[r²SCAN] hexagonal ZrPtGa (P6̄2m, hexagonal), neutral vacant Zr site (VZr), Zr-rich (remark: Another defect let the crystal relax to a form that is 8 meV per atom lower, so the crystal may be unstable, though in a metal so small a gain may come from the sampling of k-points): formation energy before geometry optimization = 3.75 eV, net moment change = 0.0 μ_B
[r²SCAN] GaAs, O-Te pair (OAs–TeAs) (remark: the host may rearrange around O_As–Te_As(0); the host may rearrange around O_As(-1)): pairing energy for O_{As}[−1] + Te_{As}[+1] ⇌ (O_{As}-Te_{As})[0] (positive means attraction) = 0.84 eV